Calculated properties

Li₂SiGeO₅ [Cc, monoclinic]
functional: DFT (LDA)
energy relative to the composition-weighted average of Li₂Si₂O₅ and Li₂Ge₂O₅ in their Ccc2 forms: 4.078 meV per atom